First-principles data

Compound & System & Theory & Remark & Result \\
\hline
wurtzite gallium nitride & Be_Ga–F_N center, charge +1, Cs symmetry, local vibrational mode: the 5th highest of 5, in a phonon gap & r²SCAN & its lab check passed, but had no case like this & ν_harm 457 cm-1; harmonic LVM frequency for ¹⁵N instead of ¹⁴N at one nitrogen located 1.71 Å from the defect beryllium 452 cm-1 \\
Rh(111) (clean) & band of the O-H stretch of OH bonded to three Rh (one mode per cell) at the reacting site after the step H2O → OH* + H* (H2O dissociates at a bond to H), cell area 1.0 nm² & PBEsol & such values missed their lab check in r2SCAN+rVV10; the product may have lower forms & ν̃_harm 3640 cm-1 \\